First-principles data

MS1 gives rhombohedral SrPtO3 (strontium platinum oxide) (space group R-3) (remark: doubtful: it includes the strain energy of another functional's geometry) a formation enthalpy of -1.53 eV/atom.
optB88-vdW gives neutral C_i in tetragonal TaPd6Te (tantalum palladium telluride) (space group P4/mmm) (32-atom supercell, elemental reference states) (remark: doubtful: it includes the strain energy of another functional's geometry) a formation enthalpy of 2.80 eV.